DFT results

compound	symmetry	system	method	a-axis lattice thermal conductivity of a single 100 nm grain [W m⁻¹ K⁻¹]	b-axis κph within one 100 nm crystallite [W m⁻¹ K⁻¹]	c-axis κph within one 100 nm crystallite [W m⁻¹ K⁻¹]
AlGa2ScO6	No. 15	at a temperature of 300 K	r²SCAN	5.4	5.9	8.6